r2SCAN+rVV10 gives 4H-polytype SiC(000-1) with a single H on each top C atom, after it has adsorbed 24.4 O per nm² (A = 0.98 nm² per surface cell) (remark: a rebuilt layer, which a real surface needn't reach; from a provisional projection; on the hexagonally stacked one of this polytype's two terraces) a mean Si–C back-bond ICOHP on the unmodified surface (bonds that stay intact, surface Si later lifted and bonded to 2 added O) of -7.27 eV and an average ICOHP(Si–C) after modification over the back bonds that remain intact for a lifted surface Si bound to 2 added O of -7.61 eV.